Simulation summary

- CaH12O6Br2 (P321): vdW-DF-cx hole effective mass m_h* harmonically averaged over directions 1.287 mₑ
- baddeleyite (zirconium(IV) oxide), +1.5% biaxial strain parallel to (001): LDA (remark: doubtful) hole effective mass m_h* harmonically averaged over directions 2.242 mₑ
- orthorhombic ordered InSe₀.₅S₀.₅ (No. 31): mBJ hole effective mass m_h* harmonically averaged over directions 0.686 mₑ
- tetragonal scandium orthoniobate (No. 115): r2SCAN hole effective mass m_h* harmonically averaged over directions 1.259 mₑ
- cubic barium metatitanate: PBEsol (remark: doubtful) hole effective mass m_h* harmonically averaged over directions 1.180 mₑ
- rhombohedral BiAlO₃ (bismuth aluminum oxide) (No. 160), -3% biaxial strain parallel to (0001): PW91 hole effective mass m_h* harmonically averaged over directions 1.446 mₑ
- trigonal carborundum (No. 156): PBE hole effective mass m_h* harmonically averaged over directions 0.561 mₑ [measured: SiC (phase not stated): hole mass = 1 m_e (mean value)]
- CdZnTe2 (P3m1), +1.6% uniaxial strain along [1-100], other dimensions held: PBE hole effective mass m_h* harmonically averaged over directions 0.199 mₑ
- Na4SrS2F2 (P4/mmm): PBE+D4 hole effective mass m_h* harmonically averaged over directions 1.789 mₑ
- chalcopyrite magnesium germanium diphosphide: GLLB-SC hole effective mass m_h* harmonically averaged over directions 0.322 mₑ
- orthorhombic ordered PbS₀.₂₅Se₀.₂₅Te₀.₅ (No. 25), +1.6% biaxial strain parallel to (001): optB86b-vdW hole effective mass m_h* harmonically averaged over directions 0.135 mₑ
- monoclinic Se₃Cl₂ (No. 14), ε = +2.4% along [100], all other strain components zero: LDA (remark: doubtful) hole effective mass m_h* harmonically averaged over directions 1.595 mₑ